Computed values

Crystal & Symmetry & Method & Result \\
\hline
orthorhombic HfCaS$_3$ & Pnma, orthorhombic & r2SCAN with independent particles and HSE06's gap, at long wavelengths & Δn(ω→0) in the IPA 0.062; static refractive index in the independent-particle approximation 2.69 \\
orthorhombic SiSe2 & Ibam & r2SCAN+rVV10 & computed Kane energy E$_P$ of the lowest direct interband transition 0.02 eV; computed absorption onset offset E$_{onset}$ − E$_g$ 0.84 eV \\